At the r2SCAN+rVV10 level, Ba2NF(10-14) on a ScF3(100) substrate shows a work of separation of 1.88 J/m², a shortest distance across of 2.04 Å and an interface dipole of -3.51 eV.
At the r2SCAN+rVV10 level, Mg2Ge(110) on a ScPdSb(110) substrate shows a work of separation of 1.91 J/m², a shortest distance across of 2.71 Å and an interface dipole of -0.41 eV.
At the r2SCAN+rVV10 level, K2PtS2(011) on a Li3N(10-10) substrate shows a work of separation of 0.39 J/m², a shortest distance across of 2.51 Å and an interface dipole of -0.75 eV.
At the r2SCAN+rVV10 level, AlInN2(010) [wurtzite (10-10)] on an YNbO4(010) substrate shows a work of separation of 1.37 J/m², a shortest distance across of 2.15 Å and an interface dipole of -0.07 eV.
At the r2SCAN+rVV10 level, NiMnSb(100) on a LaTe(100) substrate shows a work of separation of 2.03 J/m², a shortest distance across of 2.23 Å and a contact potential of 1.00 eV.
At the r2SCAN+rVV10 level, R3m MoS2(0001) on P42/mnm GeO2(110) shows a work of separation of 0.36 J/m², a shortest distance across of 3.03 Å and an interface dipole of -0.12 eV.
According to r2SCAN+rVV10, Si-terminated V3Si(111) covered by Mg(0001) has a work of separation of 2.10 J/m², a work of adhesion (at most twice the metal's surface energy) of 1.33 J/m², a contact angle of 0 degrees and a spacing of 1.84 Å.
According to r2SCAN+rVV10, K(110) on a NiAl(110) substrate has a work of separation of 1.01 J/m², a shortest distance across of 3.04 Å and a contact potential of -2.52 eV.